DFT results

r2SCAN run on elpasolite YNaK2F6 (remark: has imaginary modes) finished: optical dielectric constant = 1.97, real part of the refractive index = 1.40, birefringence Δn = 0.000, sub-gap reflectivity R = 0.028, electronic polarisability = 9.67 Å³ per formula unit, highest polar longitudinal optical phonon frequency = 518 cm-1
r2SCAN and r2SCAN+rVV10 run on SrBa2B2S6 (C2/m, No. 12) finished: optical dielectric constant = 4.45, ionic dielectric constant ε_ion = 7.53, real part of the refractive index = 2.11, birefringence Δn = 0.268, sub-gap reflectivity R = 0.127, electronic polarisability = 34.9 Å³ per formula unit
r2SCAN+U and HSE06 run on NiCu2F6 (C2/m, No. 12) finished: optical dielectric constant = 2.52, ionic dielectric constant ε_ion = 3.17, real part of the refractive index = 1.59, birefringence Δn = 0.094, sub-gap reflectivity R = 0.051, electronic polarisability = 8.09 Å³ per formula unit
r2SCAN and r2SCAN+rVV10 run on SbSe2 (C2/m, No. 12) finished: optical dielectric constant = 14.3, ionic dielectric constant ε_ion = 107, real part of the refractive index = 3.78, birefringence Δn = 1.242, sub-gap reflectivity R = 0.339, electronic polarisability = 16.0 Å³ per formula unit
PBEsol+U run on VBa3O5 (I4/mcm, No. 140) (remark: has imaginary modes) finished: optical dielectric constant = 4.48, real part of the refractive index = 2.12, birefringence Δn = 0.004, sub-gap reflectivity R = 0.128, electronic polarisability = 19.5 Å³ per formula unit, highest polar longitudinal optical phonon frequency = 806 cm-1
HSE06 run on RuCuF7 (Imma, No. 74) finished: optical dielectric constant = 2.45, real part of the refractive index = 1.56, birefringence Δn = 0.050, sub-gap reflectivity R = 0.048, electronic polarisability = 10.3 Å³ per formula unit
HSE06 run on V4Bi3YO16 (C222, No. 21) finished: optical dielectric constant = 4.71, real part of the refractive index = 2.17, birefringence Δn = 0.272, sub-gap reflectivity R = 0.136, electronic polarisability = 44.5 Å³ per formula unit
r2SCAN and r2SCAN+rVV10 run on Au3VSe4 (P-43m) finished: optical dielectric constant = 9.24, ionic dielectric constant ε_ion = 1.05, real part of the refractive index = 3.04, birefringence Δn = 0.000, sub-gap reflectivity R = 0.255, electronic polarisability = 36.9 Å³ per formula unit
r2SCAN and r2SCAN+rVV10 run on SnAg2BaSeS3 (P1, No. 1) finished: optical dielectric constant = 6.39, ionic dielectric constant ε_ion = 5.63, real part of the refractive index = 2.53, birefringence Δn = 0.249, sub-gap reflectivity R = 0.188, electronic polarisability = 31.3 Å³ per formula unit
HSE06 run on SrMg3SiN4 (I41/a) finished: optical dielectric constant = 4.50, real part of the refractive index = 2.12, birefringence Δn = 0.053, sub-gap reflectivity R = 0.129, electronic polarisability = 14.4 Å³ per formula unit
r2SCAN run on Ta2ZnBa3O9 (P-3m1, No. 164) finished: optical dielectric constant = 4.46, ionic dielectric constant ε_ion = 30.8, real part of the refractive index = 2.11, birefringence Δn = 0.020, sub-gap reflectivity R = 0.128, electronic polarisability = 26.4 Å³ per formula unit
HSE06 run on KNdW2O8 (C2/m) finished: optical dielectric constant = 3.67, real part of the refractive index = 1.92, birefringence Δn = 0.061, sub-gap reflectivity R = 0.099, electronic polarisability = 18.8 Å³ per formula unit; vs experiment: KNdW2O8 (C2/c): refractive index = 1.857 (at 589 nm)
HSE06 run on barite-type BeBaF4 finished: optical dielectric constant = 2.15, real part of the refractive index = 1.47, birefringence Δn = 0.014, sub-gap reflectivity R = 0.036, electronic polarisability = 5.45 Å³ per formula unit; vs experiment: BeBaF4 (phase not stated): refractive index = 1.456 (at 589 nm, middle principal value)
r2SCAN and r2SCAN+rVV10 run on V2O5 (Pnma, No. 62) finished: optical dielectric constant = 4.86, ionic dielectric constant ε_ion = 9.94, real part of the refractive index = 2.20, birefringence Δn = 0.421, sub-gap reflectivity R = 0.141, electronic polarisability = 11.6 Å³ per formula unit; vs experiment: V2O5 (Pmmn): electronic permittivity = 4, refractive index = 2.42
r2SCAN run on Al3Na4Ge3O12Cl sodalite finished: optical dielectric constant = 2.33, ionic dielectric constant ε_ion = 2.66, real part of the refractive index = 1.53, birefringence Δn = 0.000, sub-gap reflectivity R = 0.044, electronic polarisability = 27.0 Å³ per formula unit
r2SCAN run on Ta3LaBa3O12 (R3m, No. 160) (remark: has imaginary modes) finished: optical dielectric constant = 4.71, real part of the refractive index = 2.17, birefringence Δn = 0.068, sub-gap reflectivity R = 0.136, electronic polarisability = 34.9 Å³ per formula unit, highest polar longitudinal optical phonon frequency = 856 cm-1; vs experiment: Ta3LaBa3O12 (phase not stated): refractive index = 2.161 (at 589 nm, middle principal value)
r2SCAN+U and HSE06 run on MnB2O4 (C2/c, No. 15) finished: optical dielectric constant = 3.19, ionic dielectric constant ε_ion = 7.24, real part of the refractive index = 1.79, birefringence Δn = 0.027, sub-gap reflectivity R = 0.080, electronic polarisability = 5.95 Å³ per formula unit
HSE06 run on VPdO4 (I41md, No. 109) finished: optical dielectric constant = 9.82, real part of the refractive index = 3.13, birefringence Δn = 0.294, sub-gap reflectivity R = 0.266, electronic polarisability = 11.0 Å³ per formula unit
r2SCAN+rVV10 and HSE06 run on FeN2F2 (C2/m) finished: optical dielectric constant = 2.08, ionic dielectric constant ε_ion = 1.67, real part of the refractive index = 1.44, birefringence Δn = 0.030, sub-gap reflectivity R = 0.033, electronic polarisability = 4.46 Å³ per formula unit
HSE06 run on GaNbP2O12S (Cc, No. 9) finished: optical dielectric constant = 2.90, real part of the refractive index = 1.70, birefringence Δn = 0.044, sub-gap reflectivity R = 0.068, electronic polarisability = 21.3 Å³ per formula unit
r2SCAN and r2SCAN+rVV10 run on LaBiS3 (P21/m) finished: optical dielectric constant = 8.97, ionic dielectric constant ε_ion = 28.8, real part of the refractive index = 3.00, birefringence Δn = 0.226, sub-gap reflectivity R = 0.249, electronic polarisability = 22.5 Å³ per formula unit
r2SCAN+U and HSE06 run on CoCsF3 (C2/m, No. 12) finished: optical dielectric constant = 2.39, ionic dielectric constant ε_ion = 4.07, real part of the refractive index = 1.55, birefringence Δn = 0.017, sub-gap reflectivity R = 0.046, electronic polarisability = 6.29 Å³ per formula unit
PBEsol+U run on Ti4La3CaO12 (Pm, No. 6) finished: optical dielectric constant = 5.62, ionic dielectric constant ε_ion = 22.4, real part of the refractive index = 2.37, birefringence Δn = 0.023, sub-gap reflectivity R = 0.165, electronic polarisability = 35.4 Å³ per formula unit
r2SCAN run on KNbSi2O7 (P4bm) finished: optical dielectric constant = 3.01, ionic dielectric constant ε_ion = 6.27, real part of the refractive index = 1.73, birefringence Δn = 0.008, sub-gap reflectivity R = 0.072, electronic polarisability = 15.0 Å³ per formula unit